{"formula": "Pt3NiSi4", "sg": "P21/m", "case": "(010) surface, 5.3 Å film", "xc": "r²SCAN", "surface energy σ [J m⁻²]": 1.6}
{"formula": "(0 1 0)-oriented GeSi2N4 surface", "sg": "P21/m, #11", "case": "film 7.4 angstroms in thickness", "xc": "GGA-PBEsol", "surface energy σ [J m⁻²]": 2.6}
{"formula": "(0 0 1)-oriented scheelite-type calcium molybdate surface", "sg": "I41/a, #88", "case": "film 11.6 angstroms in thickness", "xc": "GGA-PBE", "surface energy σ [J m⁻²]": 0.4}
{"formula": "(11-20)-oriented RuIr surface", "sg": "P-6m2, #187", "case": "film 5.4 angstroms in thickness", "xc": "LDA", "remark": "doubtful: it includes the strain energy of another functional's geometry", "surface energy σ [J m⁻²]": 4.2}
{"formula": "Ni3In2Sb2", "sg": "C2/m", "case": "(001) surface, 10.3 Å film", "xc": "GGA-PBE", "surface energy σ [J m⁻²]": 0.8}
{"formula": "(1 1 0)-oriented In2TeSe surface", "sg": "P4/mmm, #123", "case": "film 9.2 angstroms in thickness", "xc": "SevenNet-0 (machine-learned potential)", "surface energy σ [J m⁻²]": 0.1}
{"formula": "(10-10)-oriented PdNi surface", "sg": "R-3m, #166", "case": "film 6.1 angstroms in thickness", "xc": "GGA-PBEsol", "remark": "doubtful: it includes the strain energy of another functional's geometry", "surface energy σ [J m⁻²]": 2.0}
{"formula": "(0 1 0)-oriented HfIn surface", "sg": "Pnma, #62", "case": "film 6.1 angstroms in thickness", "xc": "GGA-PBE", "remark": "doubtful: it includes the strain energy of another functional's geometry", "surface energy σ [J m⁻²]": 1.2}